DFT results

| Formula | Space group | Case | Method | Remark | Result |
|---|---|---|---|---|---|
| aluminium nitride | - | pair made of a gallium dopant on an aluminum site and a calcium dopant on an aluminum site, charge 0, spin 1/2, about C1 symmetry, nucleus: N with 4 Al at 1.86 to 1.91 Å, 2.79 Å from the atom with the most spin | HSE06 | - | isotropic part of the nitrogen-14 hyperfine tensor 3.74 MHz; ¹⁴N anisotropic hyperfine constant b (A∥ = a + 2b) 3.13 MHz; C_Q(¹⁴N) 0.10 MHz; ∫(ρ↑ − ρ↓) dV over the atom's Voronoi cell 0.054 electrons; local s-channel spin population (PAW-sphere projection) 0.002 electrons; site-projected net spin of p character (PAW sphere) 0.040 electrons |
| boron nitride | F-43m, #216 | pair made of a vacant nitrogen site and a sulfur dopant on a nitrogen site, charge +1, spin 1/2, about Cs symmetry, nucleus: N with 4 B at 1.55 to 1.58 Å, 3.14 Å from the atom with the most spin, mean of 2 alike | r²SCAN on HSE06 geometries | a lower, rearranged state exists; in a test radical the isotropic part was over 25% off the all-electron value | isotropic part of the nitrogen-14 hyperfine tensor 11.9 MHz; ¹⁴N anisotropic hyperfine constant b (A∥ = a + 2b) 1.01 MHz |
| gallium mononitride | - | pair made of a zinc dopant on a gallium site and a cadmium dopant on a gallium site, charge -1, spin 1/2, about C1 symmetry, nucleus: N with 3 Ga at 1.92 to 1.93 Å and 1 Zn at 2.02 Å, 3.07 Å from the atom with the most spin | r²SCAN on HSE06 geometries | in a test radical the isotropic part was over 25% off the all-electron value | isotropic part of the nitrogen-14 hyperfine tensor 14.5 MHz; ¹⁴N anisotropic hyperfine constant b (A∥ = a + 2b) 6.57 MHz |